Calculated properties

Compound & Symmetry & System & Theory & Remark & Result \\
\hline
orthorhombic perovskite barium titanium oxide & - & [010], [100] shear strain component = +4.5% & revTPSS & doubtful & harmonic mean of the directional hole effective masses 0.570 m0; energy relative to the unstrained structure 9.931 meV per atom; shear component of the stress tensor 5.572 GPa \\
In5Sb3S3 & Pmm2 & - & B1WC & - & absorption edge at α = 10 μm⁻¹ 2.219 eV; reflectance R at λ = 589 nm 29.33 %; refractive index at 589 nm 3.313; extinction coefficient κ (λ = 589 nm) 0.387; refractive index at 193 nm 1.392; extinction coefficient κ (λ = 193 nm) 2.095 \\
TiHf2VO8 & #21 & biaxially strained by +1% in the (100) plane & r2SCAN & - & a-axis lattice constant 5.391 Å; unit-cell parameter b 10.14 Å; unit-cell edge length c 5.557 Å; ρ 6.384 g/cm3; mean NN distance 1.966 Å; minimum first-shell distance around V 1.950 Å \\
PuIr2Si2 & #129 & under uniaxial strain of +2.25% in the [110] direction, other dimensions fixed & r2SCAN & not the ground state & net spin moment 1.03 μB/atom \\